Compound & Space group & Method & Result \\
\hline
AgAl & Pmma & r2SCAN meta-GGA & density of states within about 0.4 eV of the Fermi level 0.195 states/eV per atom; shear modulus (Hill average) 41.56 GPa; Young's modulus (Hill average) 109.9 GPa; Poisson's ratio (Hill average) 0.322; longitudinal speed of sound in a polycrystal 4.805 km/s; transverse speed of sound in a polycrystal 2.462 km/s \\
Hf$_3$ZrS$_2$ & P-3m1, No. 164 & HSE06 hybrid DFT & density of states within about 0.4 eV of the Fermi level 0.242 states/eV per atom; energy of mixing from Zr2S and Hf2S in the P-3m1 structure 0.480 meV/atom \\
SrPt$_4$Ag & F-43m, No. 216 & WC & density of states within about 0.4 eV of the Fermi level 0.574 states/eV per atom \\
LaRh$_2$Pt$_3$ & Cmmm, No. 65 & r²SCAN-L & density of states within about 0.4 eV of the Fermi level 0.760 states/eV per atom \\